Calculated properties

Calculations on a Cl atom (bonded to Cl) of intact adsorbed Cl2 on bare β-Si3N4 (0001) surface (coverage 0.67 × 10¹⁴ cm⁻²) with r²SCAN on r²SCAN+rVV10 geometries (remark: the surface is metastable, as it has a lower form; at best metastable, as a reacted form is lower) yield a Q_Bader of Cl (ground state) of -0.16 e.
With r²SCAN on HSE06 geometries, we obtain for the Mg–F complex (Mg(Si)–F(C)) in 4H-SiC (4H polytype, charge 0, spin 1/2, on the hexagonal site of C and the quasi-cubic site of Si, about C1 symmetry, nucleus: Si with 4 C at 1.88 to 1.89 Å, 2.92 Å from the atom with the most spin) (remark: this charge is never the stable one; the isotropic part lacks core polarization) an isotropic hyperfine constant a(²⁹Si) of -37.3 MHz and an anisotropic part b of the silicon-29 hyperfine interaction (where A∥ = a + 2b) of -2.56 MHz.
Calculations on the I-transfer step SiIOC(CH3)(CHC(CH3)(O))* → SiOC(CH3)(CHC(CH3)(O))* + I* on the Ni/Si-terminated NiSi(010) surface (axes b < a < c) with r²SCAN+rVV10//rev-vdW-DF2 (remark: not checked against measurements) yield a reaction energy relative to isolated adsorbed species, without coadsorbate interactions of 0.08 eV.
Calculations on the reaction Co(Me-amd)2* → Co(CH3NC(CH3)NCH2)(Me-amd)* + H* on Co/Si-terminated CoSi(100) precovered with 20.5 Co per nm² (1.56 nm² cell, Me-amd: N,N'-dimethylacetamidinate) with rev-vdW-DF2 yield a dTS(C-H), breaking bond of 1.44 Å, a TS imaginary mode frequency with a frozen slab (absolute value) of 880 cm^-1, a net Bader charge on the adsorbate in the activated complex of -0.64 e and a zero-point vibrational energy correction to the forward reaction barrier of -0.16 eV.
Calculations on a shorted capacitor of wurtzite Al0.67Sc0.33N (0001) on Pt(111) and under Zr-ended ZrN(111) (8 cation planes thick, ordered alloy with zigzag chains of the rarer cation, fcc Pt and rock-salt ZrN strained to fit the film, abrupt single-domain model, at the bottom electrode) with LDA on r²SCAN+rVV10 geometries (remark: the same calculation in r2SCAN+rVV10 missed its lab check; a band edge may be pinned at the Fermi level; includes any change in the interface's bonding) yield a change in electron barrier height on polarisation reversal (pointing away from the electrode minus towards it) of -0.53 eV.
Calculations on a Ti dopant on a Ga site (Ti(Ga)) in gallium arsenide (GaAs) (charge 0, spin 1/2, about D2d symmetry, nucleus: As with 3 Ga at 2.45 to 2.46 Å and 1 Ti at 2.51 Å, 2.51 Å from the atom with the most spin, mean of 4 alike) with HSE06 hybrid DFT (remark: the isotropic part lacks core polarization; in a test radical the isotropic part was over 25% off the all-electron value) yield a Fermi contact hyperfine constant of ⁷⁵As of -47.5 MHz and an axial hyperfine interaction parameter b for ⁷⁵As (where A∥ = a + 2b) of -5.14 MHz.
Calculations on an O atom (of a hydroxyl; neighbours Ga at 1.89 Å (which has 4 O), Zn at 2.03 Å (4 O); H at 0.969 Å; 0.97 Å from the defect) at interstitial H (charge -1; as a hydroxyl; nearest metals Ga at 2.5 Å, Zn at 2.6 Å, Ga at 2.7 Å, Zn at 2.7 Å and Zn at 2.7 Å) in amorphous GaZnO_x (Ga/Zn = 1/2) with r²SCAN ΔSCF (remark: a learned potential made the glass; metals trap two of the electrons, and in HSE06 such forms are almost never as stable as charge +1; without the cell's charged background, about 0.2 eV higher per unit of positive charge) yield a core-electron binding energy shift ΔCEBE of O 1s from the O mean in the defect-free film of 1.43 eV.
With r2SCAN meta-GGA, we obtain for the Sc–N complex (Sc(Hf)–N(O)) in polar orthorhombic HfO2 (Pca21) (charge +2, at a 3-fold site of O, C1 symmetry, local vibrational mode: the only one) (remark: its lab check passed, but had no case like this) a harmonic wavenumber shift Δν for ¹⁵N-for-¹⁴N substitution at the defect's nitrogen atom of -20.2 cm^-1.
Calculations on an O atom (bonded to 2 Ga and 1 Zn; 2.78 Å from the defect) at an O vacancy holding one H (charge +1; as H on metal; the missing O was bonded to 1 Ga and 3 Zn; nearest metals Ga at 1.8 Å, Zn at 2.1 Å, Zn at 2.6 Å, Zn at 2.8 Å and Ga at 3.2 Å) in amorphous GaZnO_x (Ga/Zn = 1/5) with r2SCAN meta-GGA (remark: not checked against measurements; a learned potential made the glass; without the cell's charged background, about 0.2 eV higher per unit of positive charge; with the core hole its sign may differ) yield an initial-state contribution to the O 1s binding energy shift from the average over O atoms in the defect-free film of 0.23 eV and an initial-state O 1s core-level binding energy shift relative to the same atom in the defect-free structure of -0.06 eV.
With rev-vdW-DF2 with HSE06 band edges, we obtain for a Mg interstitial (Mg(i)) in gallium aluminum phosphide (Ga3AlP4) (P-43m) (ordered alloy, chemical potentials referenced to the elemental phases) (remark: a lower state may be missing; not checked against measurements) a formation energy with the Fermi level at midgap of 1.70 eV and a most stable charge state with the Fermi level at midgap of 2 e.
With transition-state theory with Eckart tunneling on r²SCAN-D4//ωB97X-D3(BJ), we obtain for the gas-phase oxidative addition Co(CO)3 + CH3OH → CoH(CH3O)(CO)3 (remark: the same calculation in ωB97M-V missed its lab check on rates; may be far slower at low pressure) a log10(k∞/cm³ molecule⁻¹ s⁻¹) at 100 °C of -22.8, a log10(k∞/cm³ molecule⁻¹ s⁻¹) at 200 °C of -20.9, a log10(k∞/cm³ molecule⁻¹ s⁻¹) at 300 °C of -19.6 and a log10(k∞/cm³ molecule⁻¹ s⁻¹) at 400 °C of -18.6.
With r²SCAN+rVV10//rev-vdW-DF2, we obtain for the splitting of surface-bound WOF into adsorbed WF and one oxygen adatom on the silicon-terminated (112) face of tetragonal WSi2 precovered with 9.6 fluorine atoms per square nanometer (periodic surface cell of 1.24 square nanometres) (remark: this method puts whole depositions too far uphill; the surface itself rearranges; the layer rearranges into a higher form than its reference, and a lower one may exist; may include a further rebuilding of the surface) a reaction energy relative to isolated adsorbed species, without coadsorbate interactions of -0.14 eV.
With rev-vdW-DF2 on r²SCAN+rVV10 geometries, we obtain for one CO2 molecule in glassy TiSi2O6 (remark: not checked against measurements; a learned potential made the glass; for the intact gas, which may also react with the glass; in some cells counted from a lower form of the glass) a solution energy at the most stable site (relative to the free gas, negative if bound, median of 5 cells) of -0.42 eV.
Calculations on the reaction O-Ta(NMe2)4* + N2H4 → O-Ta(NMe2)3(NHNH2)* + HNMe2 (co-reactant's ligand exchange; following O-H* + Ta(NMe2)5 → O-Ta(NMe2)4* + HNMe2; the grafted Ta is bonded to one O of the surface) on α-cristobalite SiO2(101) with 4.9 single silanols per nm² (1.63 nm² cell) with rev-vdW-DF2//r²SCAN+rVV10 (remark: r2SCAN+rVV10 missed its lab check on barriers; a barrierless path may exist; a higher saddle may lie on the way; the saddle covers only a later part of the step; the saddle covers only part of the step) yield a reverse activation energy relative to the adsorbed products of 0.06 eV.
Calculations on gaseous Cr(OAc)3 (name: tris(acetato)chromium) with binary-encounter-Bethe (BEB) theory on Hartree-Fock orbitals with an ωB97M-V threshold (remark: not checked against measurements) yield a total cross section for ionization by electron impact at 70 eV of 21.5 Å², a total cross section for ionization by electron impact at 100 eV of 22.2 Å², a total cross section for ionization by electron impact at 200 eV of 19.2 Å², a total cross section for ionization by electron impact at 500 eV of 12.1 Å² and a total cross section for ionization by electron impact at 1000 eV of 7.55 Å².
With r2SCAN meta-GGA, we obtain for an interstitial Sn atom in organosilicate glass (SiCOH) with a single methyl group per Si (q = 0, cell-to-cell mean) (remark: the glass is a bond-switching model) a Bader charge of Sn at the transition state of migration of 0.45 e, a net spin moment at the transition state of migration of 0.0 μB, a NN distance of Sn (migration transition state, TS) of 1.84 Å and an elastic strain energy of the glass network at the migration transition state of 2.01 eV.
Calculations on the 22 O atoms (those within 4 Å of the defect) at an O vacancy with one H 4.2 Å away (charge -1; as H on metal; the missing O was bonded to 2 In and 1 Zn; the metals nearest to the vacant site are In at 1.6 Å, In at 1.8 Å, Zn at 2.2 Å, Zn at 2.6 Å and In at 3.4 Å) in underdense amorphous InGaZnO4 of density 5.24 g/cm³ with r2SCAN meta-GGA (remark: not checked against measurements; a learned potential made the glass; metals trap two of the electrons, and in HSE06 such forms are almost never as stable as charge +1; without the cell's charged background, about 0.2 eV higher per unit of positive charge) yield an average initial-state O 1s BE shift vs. the same atoms in the defect-free cell of 0.03 eV.
Calculations on a periodically ordered alloy containing 1 B_In per 8 In lattice sites in indium phosphide (InP) (F-43m) (In7BP8 (F-43m), uncharged cell, pure shear stress on (111) along [11-2], other stresses zero) with r2SCAN meta-GGA yield a shear stress (true) at 21% applied shear strain of 3.92 GPa, a shear stress (true) at 24.5% applied shear strain of 4.18 GPa, a shear stress (true) at 28% applied shear strain of 4.36 GPa and a shear stress (true) at 29.8% applied shear strain of 4.39 GPa.
With rev-vdW-DF2, we obtain for inward diffusion of C on N-terminated ε-TaN (10-11) (from the most stable adsorbed state of C to its most stable absorbed state at depth ≤ 2.15 Å, at 1.2 atoms/nm²) (remark: not checked against measurements) an Ea (overall, without ZPE) of 1.81 eV.
With DD-r²SCAN, we obtain for the vacancy–O complex (V(Al)–O(As)) in aluminum arsenide (AlAs) (lowest formation energy configuration for each q) (remark: the spin is unsure; not checked against measurements) an algebraically smallest eigenvalue of Pij, the elastic dipole tensor, in the 0 charge state (positive if the crystal expands) of -20.8 eV, an intermediate eigenvalue of the elastic dipole tensor in charge state 0 (positive for lattice expansion) of -19.9 eV and a maximum eigenvalue of the elastic dipole tensor Pij for q = 0 (positive = expansive) of -3.0 eV.
With r²SCAN+rVV10, we obtain for an O dangling bond (backed by one Si) with added H near the interface of amorphous SiO2 on monolayer MoS2 (d_int = 0.5 Å (in a-SiO2, from interface #1)) (remark: one site in one model; includes a wider rearrangement of the stack; a lower structure may be missing; the same calculation in HSE06 missed its lab check) a binding energy (positive if bound) relative to interstitial H 5.1 Å into the amorphous SiO2 (Fermi level at the VBM of monolayer MoS2) of 1.83 eV.
With r2SCAN meta-GGA, we obtain for an O atom (neighbours In at 2.08 Å (which has 4 O), In at 2.09 Å (5 O), In at 2.10 Å (6 O); 3.45 Å from the defect) at an O vacancy holding one H (charge 0; as H on metal; the missing O was bonded to 2 In and 2 Zn; nearest metals Zn at 2.0 Å, In at 2.1 Å, In at 2.1 Å, Zn at 3.2 Å and Zn at 3.5 Å) in amorphous 5:1:3 indium-gallium-zinc oxide (remark: a learned potential made the glass; it may ionize in a larger cell; this form is never the stable one in HSE06) an integrated s spin density within the atom's PAW sphere of 0.005 electrons and a p-projected spin density integrated over the atomic PAW sphere of 0.044 electrons.
Calculations on Ru on N's site in free-standing monolayer h-BN with r²SCAN+rVV10 (remark: depends on the cell's size; a lower bound, as the guest's own compounds aren't counted; not checked against measurements) yield a formation energy of the neutral defect (B-rich, Ru from hcp Ru) of 5.75 eV and a formation energy of the neutral defect (N-rich, Ru from hcp Ru) of 8.44 eV.
Calculations on a C atom (bonded to 3 H and C; 5.2 Å above the adsorbate-free surface's top heavy atom; one of 3 alike) of intact adsorbed Hf(NEtMe)4 on a-Al2O3 with OH coverage of 7.2 nm⁻² (coverage 0.45 × 10¹⁴ cm⁻²) with PBEsol ΔSCF on r²SCAN+rVV10 geometries (remark: its lab check passed, but had no case like this; one small patch, and a learned potential made the glass; the surface is metastable, as it has a lower form; at best metastable, as a reacted form is lower) yield a C 1s core ionization energy (relative to the vacuum level of the surface with no adsorbate, calibrated using one experimental peak) of 290.12 eV.